DFT results

When undoped Ta2O5 (phase not stated) is measured, the band gap is 4.0 eV (approximate). When As substituting for O (site 1 of 3) in Ta2O5 (space group Pmmn) (2.5% As) is calculated with GGA-PBEsol, the computed width of the largest electronic gap close to EF is 0.503 eV and the computed HOMO-LUMO gap is 0.503 eV.